Simulation summary

crystal  symmetry  system  functional  result  observed
monoclinic silver(I) permanganate  P21/c, monoclinic  conduction electrons  HSE06+SOC  900 K Seebeck coefficient when doped to 1e+18 carriers per cubic centimeter -748 μV/K; 900 K Seebeck coefficient when doped to 1e+19 carriers per cubic centimeter -598 μV/K; 900 K Seebeck coefficient when doped to 1e+20 carriers per cubic centimeter -400 μV/K; 900 K Seebeck coefficient when doped to 1e+21 carriers per cubic centimeter -203 μV/K  -
orthorhombic iridium disulphide  Pnma, orthorhombic  -  DFT-r2SCAN  cohesive energy including spin-orbit coupling 4.60 eV per atom  cohesive energy = 4.77 eV per atom